ordered Cd0.4Zn0.6S0.8Se0.2 [Imm2], (100)-oriented surface, t_film = 7.9 Å
functional: HSE06
ionization potential: 6.50 eV

As2 Ba4 O1 [I4mm], (100)-oriented surface, t_film = 10.1 Å
functional: r²SCAN
ionization potential: 2.05 eV

Pt3 Se10 Zr2 [C2/m], two-dimensional crystal, 1-layer
functional: rVV10
ionization potential: 5.43 eV

Cd3 S1 Te2 [P3m1], (11-20)-oriented surface, t_film = 6.6 Å
functional: HISS
ionization potential: 6.20 eV

MgHf2O5 [Cmcm], (001) surface, 10.4 Å film
functional: PBEsol
ionization potential: 5.43 eV

ordered BaAgAs0.5Sb0.5 [P-6m2], (11-20)-oriented surface, t_film = 9.4 Å
functional: HSE06
ionization potential: 3.73 eV

Bi2 Na1 Nb1 O6 [P21/c], (010)-oriented surface, t_film = 12.1 Å
functional: GAM
ionization potential: 5.65 eV

Bi1 F6 Rb1 [R-3], (11-20)-oriented surface, t_film = 7.8 Å
functional: PBEsol
ionization potential: 9.79 eV

CdMn2Br6 [P-31m], sheet, 1 layer
functional: r2SCAN+rVV10
ionization potential: 6.63 eV

Bi1 O3 Sr1, (11-20)-cut slab, thickness: approx. 12 Å, indexing: ordered cell
functional: HSE06
ionization potential: 5.54 eV

Cu2 Ge1 S2 Te1 [Imm2], (100)-oriented surface, t_film = 3.9 Å
functional: HLE16
ionization potential: 6.41 eV

MgCd4O5, (001) film, about 9 Å thick, with Ca for the outermost Cd
functional: LDA
ionization potential: 4.36 eV

As2 In5 N2 Sb1 [R3m], (11-20)-oriented surface, t_film = 8.0 Å
functional: r²SCAN
ionization potential: 4.77 eV

K3 O4 V1 [I-42m], (100)-oriented surface, t_film = 5.6 Å
functional: r2SCAN+rVV10
ionization potential: 3.95 eV

I2 Na4 O1 [I4/mmm], (100)-oriented surface, t_film = 4.6 Å
functional: r²SCAN
ionization potential: 4.52 eV

Mg1 Pb4 S2 Se3 [R3m], (11-20)-oriented surface, t_film = 6.2 Å
functional: vdW-DF2
remark: doubtful: the cells may differ in a second way, such as a distortion that only some of them made, so their differences needn't come from the stated change
ionization potential: 4.80 eV

Ba1 Pd2 Sb2 Zr1 [P-3m1], (11-20)-oriented surface, t_film = 4.6 Å
functional: WC
ionization potential: 3.88 eV

MgZrN2 [Pnma], (100) surface, 9.6 Å film
functional: LDA
ionization potential: 4.63 eV

SrY2F8 [C2], (001) surface, 10.3 Å film
functional: HSE06
ionization potential: 9.67 eV

Sr2AuN [R-3m], (11-20) surface, 3.8 Å film
functional: rev-vdW-DF2
ionization potential: 2.84 eV

F2 O6 P2 Zr1 [P-3m1], two-dimensional crystal, 1-layer
functional: HSEsol
ionization potential: 9.26 eV

As1 F6 K1 [C2/m], (001)-oriented surface, t_film = 8.4 Å
functional: r²SCAN
ionization potential: 10.47 eV

CdAlSbSe [R3m], (11-20) surface, 15.2 Å film
functional: mBEEF
ionization potential: 5.57 eV

Sb2 Zn3 [P-1], (100)-oriented surface, t_film = 16.9 Å
functional: WC
ionization potential: 4.34 eV